Within r2SCAN+rVV10, Y$_2$H$_2$Br$_3$Cl (P3m1) is found to have a d$_{NN}$(Y–H) of 2.19 Å, a d$_{NN}$(Y–Cl) of 2.79 Å, a d$_{NN}$(H–Br) of 2.90 Å and a d$_{NN}$(Y–Br) of 2.91 Å. Dy$_2$Fe$_{14}$Al$_3$ (R-3m) was studied in r2SCAN, where its density equals 7.37 g cm⁻³. Rh$_2$HfAl (I4/mmm) was studied in r2SCAN, where its reflection dip wavelength λ$_{dip}$ equals 440 nm and its reflectance at the dip minimum equals 36 %. K$_2$CuGeBr$_5$ (Cmc2$_1$) was studied in r2SCAN+rVV10, where its EFG tensor eigenvalue V$_{zz}$ for Cu equals 9.04 ×10²¹ V/m², its EFG asymmetry parameter η at the Cu site equals 0.12, its magnitude of e²qQ/h at the Cu site equals 48.1 MHz, its highest zero-field quadrupole resonance frequency of the Cu nuclei equals 24.1 MHz, its EFG tensor eigenvalue V$_{zz}$ for Ge equals -3.84 ×10²¹ V/m² and its EFG asymmetry parameter η at the Ge site equals 0.23. MnGe$_2$F$_6$ (C2/c) was studied in r2SCAN+U+rVV10, where its pressure derivative of the band gap equals -405 meV/GPa, its calculated V(dE_g/dV) equals 3.61 eV, its calculated change in the smallest direct energy gap per unit volumetric strain equals 3.83 eV, its volume dependence of the magnetic moment, ∂ln m/∂ln V equals 0.01 and its hydrostatic bulk modulus equals 8.9 GPa. Within r2SCAN, Ca$_2$RhPt$_3$Si$_4$ (P-4m2) is found to have an interband ε$_2$ at 3 eV of 7.3 and an interband ε$_2$ at 5 eV of 6.0. Within r2SCAN, FeCu$_5$Al$_2$ (P4/mmm) is found to have a plasma energy ħω_p of 6.59 eV, a root-mean-square Fermi velocity of 7.75 ×10⁵ m/s, an electrical resistivity times electron MFP of 10.3 ×10⁻¹⁶ Ω m², a minimum plasma energy ħω_p of 6.10 eV, a ħω_p (max) of 6.82 eV and an electrical resistivity times electron mean free path (ρ·λ) for transport along the best axis of 9.16 ×10⁻¹⁶ Ω m². Hf$_3$Rh$_2$Si$_3$ (Cmcm) was studied in r2SCAN, where its mean atoms-in-molecules (AIM) basin volume for Hf equals 14.3 Å3, its mean atoms-in-molecules (AIM) basin volume for Rh equals 18.9 Å3 and its mean atoms-in-molecules (AIM) basin volume for Si equals 16.1 Å3.